DFT results

Q: What does scalar-relativistic ωB97M-V give for the Li + Al system (two neutral atoms in free space) (lowest electronic state found, head-on collision, by centre-of-mass energy) (remark: not checked against measurements)?
A: The turning-point distance for a collision energy of 1 eV is 1.808 Å, the turning-point distance for a collision energy of 3 eV is 1.536 Å, the turning-point distance for a collision energy of 10 eV is 1.148 Å, the turning-point distance for a collision energy of 30 eV is 0.833 Å, the turning-point distance for a collision energy of 100 eV is 0.577 Å and the turning-point distance for a collision energy of 300 eV is 0.374 Å.

Task: estimate the rev-vdW-DF2//r2SCAN+rVV10 result for F2 adsorbed on fluorinated wurtzite ZnO(10-10), with 11.9 F per nm² (coverage 0.75 per nm², intact) (remark: not checked against measurements; the surface is metastable, as it has a lower form; at best metastable, as a reacted form is lower in r2SCAN+rVV10).
Answer: E_slab+ads − E_slab − E_ads,free -0.15 eV

Task: estimate the LDA result for Mn substituting for Ni at the Σ3 (112)[1-10] symmetric tilt grain boundary in CsCl-type NiAl (1.24 solute atoms per nm²).
Answer: local magnetic moment on the Mn solute 2.08 μ_B

Q: What does ωB97X-D3(BJ) give for the product complex of the gas-phase silylation Ru(EtCp)(dmpd) + SiH4 → Ru(EtCp)(SiH3) + Hdmpd (singlet; Hdmpd: 2,4-dimethyl-1,3-pentadiene, dmpd: 2,4-dimethylpentadienyl)?
A: The H–C distance (bond formed in the reaction) is 1.10 Å and the Mayer bond index of the H-C bond that the reaction creates is 0.96.

Q: What does rev-vdW-DF2 give for Ta(CH₃)* dissociation to Ta* + CH₃* over Si-terminated TaSi₂(101̄2) (remark: this method puts whole depositions too far uphill)?
A: The reaction energy for separately adsorbed reactants and products is 0.44 eV.

Task: estimate the r2SCAN+rVV10 result for nickel ad-atom on a single freestanding sheet of 2H-phase WSe₂ (remark: a further charge may be stable).
Answer: most stable charge state for EF at midgap 0.00 e

Q: What does HSE06 give for an O vacancy near the SiO₂/Si₀.₇₅Ge₀.₂₅(110) interface, Si₀.₇₅Ge₀.₂₅ coherently strained to Si (5.5 Å into the amorphous SiO2 from interface 2, at a site bonded to 2 Si) (remark: one site in one model)?
A: The total spin magnetisation in charge state 0 is 0.00 μ_B and the d_min(Si–Si) across the vacancy, q = 0 is 2.55 Å.

Q: What does binary-encounter-Bethe (BEB) theory on Hartree-Fock orbitals with an ωB97M-V threshold give for gaseous GaF2I (name: difluoroiodogallium) (remark: not checked against measurements)?
A: The maximum total electron ionization cross section σ_max is 8.62 Å² and the electron energy at the peak of the ionisation cross section is 82 eV.

Task: estimate the r2SCAN+rVV10//rev-vdW-DF2 result for the surface reaction MoO(OH)Br₂* + H* → MoOBr₂* + H₂O* on the Si-terminated (112) surface of tetragonal MoSi₂ (remark: this method puts whole depositions too far uphill; the surface itself rearranges).
Answer: reaction energy for separately adsorbed reactants and products 0.75 eV

Task: estimate the binary-encounter-Bethe (BEB) theory on Hartree-Fock orbitals with an ωB97M-V threshold result for gaseous GaF(NH2) (name: amidofluorogallium) (remark: not checked against measurements).
Answer: electron-impact total ionization cross section (TICS) at 70 eV 6.04 Å², electron-impact total ionization cross section (TICS) at 100 eV 6.17 Å², electron-impact total ionization cross section (TICS) at 200 eV 5.37 Å², electron-impact total ionization cross section (TICS) at 500 eV 3.52 Å² and electron-impact total ionization cross section (TICS) at 1000 eV 2.26 Å²

Q: What does r2SCAN+rVV10 give for a freestanding Hf₀.₅Zr₀.₅O₂ membrane with (001) faces and 3 cation layers, derived from the polar oIII polymorph (Pca2_1) (polar axis c, Hf and Zr in alternate planes, bare) (remark: not checked against measurements; it may have no barrier to the lower form; only metastable)?
A: The mean cation Bader charge QB in cation layer 1 from the positively polarised surface is 2.58 e, the mean cation Bader charge QB in cation layer 2 from the positively polarised surface is 2.66 e and the mean cation Bader charge QB in cation layer 3 from the positively polarised surface is 2.60 e.

Task: estimate the RPBE//r2SCAN+rVV10 result for the reaction O-HfCl3* + H2Se → O-HfCl2(SeH)* + HCl (co-reactant's ligand exchange; following O-H* + HfCl4 → O-HfCl3* + HCl; the grafted Hf is bonded to one O and one OH of the surface) on α-cristobalite SiO₂(101) with 4.9 single Si-OH groups per nm² (1.63 nm² cell) (remark: r2SCAN+rVV10 missed its lab check on barriers; a lower path may exist).
Answer: activation energy with respect to the adsorbed reactant 0.88 eV, apparent activation energy (TS relative to the separated reactants) 0.89 eV, barrier for the back reaction of the adsorbed products 0.30 eV and overall kinetic barrier for reaction and desorption (largest cumulative climb between any state and a later one) 0.89 eV

Q: What does optB88-vdW on rev-vdW-DF2 geometries give for an ordered monolayer of the aminosilane C14H16F17NSi (O-H* + R-SiMe2(NMe2) → O-SiMe2R* + HNMe2, R = 1H,1H,2H,2H-perfluorodecyl) on OH-terminated α-Al₂O₃(0001) with a bridging OH density of 15.3 nm⁻² (3.41 molecules per nm², 2 per cell) (remark: not checked against measurements)?
A: The monolayer formation energy per molecule from the uncoated substrate and the vapor (negative values favorable) is 0.35 eV.

Q: What does TASK on r2SCAN geometries give for 4H-SiC (space group P6₃mc) with 1.56% of the C atoms replaced by As (7.6×10²⁰ cm⁻³) (periodic array of neutral dopants, site beside 4 Si (hexagonal), at the undoped r2SCAN lattice, site symmetry 3m, no spin-orbit coupling) (remark: not checked against measurements; another form is close in energy, and other methods may prefer it)?
A: The number of delocalised electrons contributed per dopant is 1.

Q: What does HSE06 on r2SCAN geometries give for an O atom (bonded to 2 In and 1 Ga; 3.55 Å from the defect) at interstitial H (charge +1; as a hydroxyl; nearest metals In at 2.4 Å, Ga at 2.5 Å, In at 2.6 Å, Ga at 3.0 Å and Ga at 3.4 Å) in indium gallium oxide (amorphous, 1 In per 5 Ga) (remark: such values missed their lab check; a learned potential made the glass)?
A: The ¹⁷O quadrupolar coupling constant C_Q is 5.65 MHz.

Task: estimate the ωB97M-V//ωB97X-D3(BJ) result for gaseous Ga(NHMe) (name: (methylamido)gallium) (remark: not checked against measurements).
Answer: adiabatic ionization energy 7.80 eV

Q: What does r2SCAN on r2SCAN+rVV10 geometries give for a surface O atom (bonded to H and Si, and to Ta of the adsorbate; 0.1 Å above the adsorbate-free surface's top heavy atom) beside intact adsorbed Ta(NMe2)5 on Si(100)-(2×1) slab with one OH at the same end of every dimer in a row and one H at the opposite end (coverage 0.85 per nm²)?
A: The O Bader charge (ground state) is -1.47 e and the net Bader charge of the core-ionized oxygen atom, core-hole charge included is -0.92 e.

Q: What does LDA give for a periodic (001) heterostructure of rutile-structured TiO₂ and ZrO₂ (2 and 2 cation planes in turn, stress-free, space group I-4, the ideal rutile cell's axes a ≤ b) (remark: the same calculation in r2SCAN+rVV10 missed its lab check; undoped rutile TiO2 comes out much too soft)?
A: The frequency of the soft mode polarized along a is 143 cm^-1, the soft-mode frequency ωs in the b direction is 143 cm^-1, the soft-mode frequency ωs in the c direction is 238 cm^-1, the ratio of the soft-mode dielectric strength to the ionic permittivity along a is 0.91, the soft-mode fraction of the ionic dielectric tensor component ε_ion,bb is 0.91 and the ratio of the soft-mode dielectric strength to the ionic permittivity along c is 0.21.

Q: What does transition-state theory on optB88-vdW//r2SCAN+rVV10 give for MoCl5 adsorbed on a full inhibitor layer of (dimethylamino)trimethylsilane (bound by SiMe3(NMe2) + H* → SiC3H9* + C2H7N; 3.4 per nm²), less one molecule per cell, on OH-terminated amorphous TiO₂ (4.1 OH nm⁻²) (1.46 nm² cell) (remark: not checked against measurements; one patch of a glass that a learned potential made; with estimated vibrations)?
A: The molecular desorption activation energy from the local Arrhenius slope at 400 °C is 0.94 eV, the log10 of the rate coefficient for molecular desorption in s⁻¹ at 250 °C is 9.5, the log10 of the rate coefficient for molecular desorption in s⁻¹ at 400 °C is 11.5 and the log10 of the rate coefficient for molecular desorption in s⁻¹ at 550 °C is 12.8.

Q: What does r2SCAN-D4//PBE0-D3(BJ) give for the gas-phase reaction Zr(NEtMe)4 + HF → ZrF(NEtMe)3 + HNEtMe (remark: not checked against measurements)?
A: The reaction enthalpy at 298 K is -134.3 kJ/mol.

Q: What does scalar-relativistic PBE0 give for the Zr + Cs system (two neutral atoms in free space) (lowest electronic state found, head-on collision, by centre-of-mass energy) (remark: not checked against measurements)?
A: The turning-point distance for a collision energy of 1000 eV is 0.709 Å and the turning-point distance for a collision energy of 3000 eV is 0.506 Å.

Q: What does optB88-vdW//rev-vdW-DF2 give for the bond-breaking step that turns adsorbed SiCl₃ into adsorbed SiCl₂ plus chlorine adatom on Co/Si-terminated CoSi(100) (remark: not checked against measurements)?
A: The reaction energy for separately adsorbed reactants and products is 0.19 eV.

Q: What does ωB97M-V without VV10//ωB97X-D3(BJ) give for gaseous Si(iPr)4 (name: tetraisopropylsilane)?
A: The total dipole moment is 0.00 D.

Q: What does PW6B95-D3(BJ)//ωB97X-D3(BJ) give for the gas-phase abstraction WH2Cp2 + Cl → WHCp2 + HCl (remark: the same calculation in ωB97M-V missed its lab check on transition metals' reaction enthalpies; strong spin-orbit coupling is left out)?
A: The enthalpy of reaction at 298 K is -123.5 kJ/mol.